Calculated properties

Q: What does a mean-field microkinetic model on rev-vdW-DF2 (worse than guessing on published processes) give for thermal ALD of nickel on Ni(111) with Ni(CH2CHCH2)2 as the precursor, followed by CH3CH2I and then H2 (doses: 10 Pa for 2 s then 100 Pa for 10 s then 100 Pa for 10 s, with 5 s purges) (remark: this model missed its lab check; the model has no sink for the precursor's carbon, so any that stays limits growth; no growth of Ni, with solid C favoured; that may be false, as this functional puts deposition too far uphill)?
A: The net Ni atom uptake per ALD cycle at 100 °C is 0.12 atoms/nm².